{"compound": "methyl-modified amorphous SiO2 (SiOCH surrogate, 2.8 Si-CH3 and 1.4 OH groups/nm²) with O-H* converted to O-WF5* by WF6 through HF elimination", "system": "H2 adsorbed, 1.45 nm² cell", "method": "HSE06-D3(BJ)//r²SCAN+rVV10", "remark": "not checked against measurements; one patch of a glass that a learned potential made; the slab may have a lower form", "E_ads of the molecule (negative = bound) [eV]": -0.11}
{"compound": "amorphous Si3N4 with surface densities of 4.3 NH2 and 4.3 NH per nm²", "system": "Mo(CO)6 adsorbed on a full inhibitor layer of 2,2,6,6-tetramethyl-3,5-heptanedione (enol) (bound by Hthd + NH2* → C11H19O2* + NH3; 1.7 per nm²), 1.16 nm² cell", "method": "r²SCAN+rVV10", "remark": "not checked against measurements; one patch of a glass that a learned potential made; the slab has a lower form", "E_ads of the molecule (negative = bound) [eV]": -0.43}
{"compound": "Ru (0001), bare", "system": "bis(acetylacetonato)dicarbonylruthenium adsorbed on a full inhibitor layer of (dimethylamino)trimethylsilane (bound by SiMe3(NMe2) → SiC5H14N* + ½ H2; 1.9 per nm²), less one molecule per cell,, 1.57 nm² cell", "method": "optB88-vdW//r²SCAN+rVV10", "remark": "not checked against measurements", "E_ads of the molecule (negative = bound) [eV]": -2.31}